HfO2(-111) (monoclinic, fluorinated, F coverage 18.3 nm⁻²), surface F atom (bonded to Hf; 0.5 Å below the adsorbate-free surface's top heavy atom; one of 2 alike) beside reacted SF4 (split into F3S (with no bond to the surface) and F (on Hf)), θ = 0.76 nm⁻² by r2SCAN ΔSCF on r2SCAN+rVV10 geometries (remark: its lab check passed, but had no case like this; the surface is metastable, as it has a lower form; other products may be lower) -> core-level F 1s binding energy (from the vacuum level of the adsorbate-free surface, calibrated to one measured line) 691.24 eV
silicon (111) surface with one CH3 bonded to every outermost atom, F atom (bonded to Si of the surface) of reacted F2 (split into CH3F (with CH3 from the slab, with no bond to the surface) and F (on Si)), θ = 0.87 nm⁻² by HSE06 ΔSCF on r2SCAN+rVV10 geometries (remark: other products may be lower) -> core-level F 1s binding energy (from the vacuum level of the adsorbate-free surface, calibrated to one measured line) 689.38 eV